Computed values

monoclinic GeRh2Si [P21/c, #14], 2 + 2 superlattice / PBEsol / formation energy from the elements -0.74 eV/atom
trigonal HgPbSe2 [P3m1, #156] / PBEsol / formation energy from the elements -0.22 eV/atom
hexagonal AgAsBa [P63/mmc, #194] / PBEsol / formation energy from the elements -0.81 eV/atom
FePdNi2 [Pmm2] / LAK (remark: doubtful: it includes the strain energy of another functional's geometry) / formation energy from the elements -0.04 eV/atom
trigonal AlInN3Y [P3m1, #156] / PBEsol / formation energy from the elements -0.88 eV/atom
orthorhombic Br2Cs2GeI4Sn [Pmmm, #47], 2 + 2 superlattice / PBEsol / formation energy from the elements -1.10 eV/atom
tetragonal AlNiRuTi [P4mm, #99] / r²SCAN (remark: doubtful: it includes the strain energy of another functional's geometry) / formation energy from the elements -0.71 eV/atom
trigonal CWZr [P3m1, #156] / PBEsol / formation energy from the elements -0.39 eV/atom
tetragonal BiLa2O2 [I4/mmm, #139] / MACE-MPA-0 (machine-learned potential) / formation energy from the elements -2.81 eV/atom
orthorhombic C2NiY [Amm2, #38] / LDA (remark: doubtful: it includes the strain energy of another functional's geometry) / formation energy from the elements -0.40 eV/atom
orthorhombic AlIr2MgY2 [Pmma, #51], 2 + 2 superlattice / SevenNet-0 (machine-learned potential) / formation energy from the elements -0.71 eV/atom
tetragonal FePdPt2 [P4/mmm, #123] / MACE-MPA-0 (machine-learned potential) / formation energy from the elements -0.18 eV/atom
rhombohedral Ba2O6SnTa [R-3m, #166], 2 + 2 superlattice / PBE (remark: doubtful: it includes the strain energy of another functional's geometry) / formation energy from the elements -2.64 eV/atom
trigonal AsGaInN [P3m1, #156] / PBE / formation energy from the elements -0.07 eV/atom
cubic NiSiV6 [Pm-3, #200], 1 + 1 superlattice / rSCAN (remark: doubtful: it includes the strain energy of another functional's geometry) / formation energy from the elements -0.30 eV/atom
CoB [Cmcm] / PET-OMat-S (machine-learned potential) / formation energy from the elements -0.37 eV/atom